Ba2SrCl6 [P-62m]
functional: PET-OMat-S (machine-learned potential)
remark: without LO-TO splitting
maximum zone-center phonon frequency (no LO-TO splitting): 217 1/cm

ZnNiGaAl [P4mm, no. 99]
functional: PBEsol
remark: without LO-TO splitting
maximum zone-center phonon frequency (no LO-TO splitting): 359 1/cm